beta-Si3N4 in P63/m, no. 176, carbon replacing silicon (CSi), charge -1, spin 1/2, about C1 symmetry, nucleus: N with 2 Si at 1.62 to 1.63 Å, 2.43 Å from the atom with the most spin
functional: DD-PBE0 on HSE06 geometries
remark: this charge is never the stable one
isotropic ¹⁴N hyperfine coupling a: 21.1 MHz
axial ¹⁴N hyperfine coupling b (A∥ = a + 2b): 1.79 MHz
quadrupole coupling eQVzz/h of ¹⁴N: 0.89 MHz
net spin on the atom (in its Voronoi cell): 0.042 electrons

GaN, gallium vacancy (VGa), charge -2, spin 1/2, about Cs symmetry, nucleus: N with 3 Ga at 1.84 to 1.85 Å, 3.53 Å from the atom with the most spin, mean of 3 alike
functional: DD-PBE0 on HSE06 geometries
isotropic ¹⁴N hyperfine coupling a: 2.24 MHz
axial ¹⁴N hyperfine coupling b (A∥ = a + 2b): 1.37 MHz
quadrupole coupling eQVzz/h of ¹⁴N: -2.36 MHz
net spin on the atom (in its Voronoi cell): 0.025 electrons